Simulation summary

adsorbate-free Si(100) with tilted dimers in a p(2×2) arrangement, band of the N-C stretch of CH3 bonded to N (mixed with the rock of CH3 bonded to C; the lower in wavenumber of 2 such; 2 modes per cell) at the reacting site after the step Hf(NEtMe)4 → Hf(NEtMe)3* + NEtMe*, 1.2 nm² cell
functional: r2SCAN+rVV10
remark: not checked against measurements; this method's intensities are noisy on Si and Ge, and weak ones by twofold or more; the product may have lower forms
IR intensity per cell from the dynamic dipole normal to the surface: 7.1 km/mol

α-cristobalite SiO2(101) with 4.9 single silanols per nm², band of the bend of OH bonded to Si (mixed with the motion of the slab's own bonds; Si-O stretch of OH bonded to Si; 2 modes per cell) at the reacting site before the step O-H* + RuCp2 → O-Ru(C5H5)* + CpH, 1.6 nm² cell
functional: rev-vdW-DF2
remark: not checked against measurements
IR intensity per cell from the dynamic dipole normal to the surface: 11 km/mol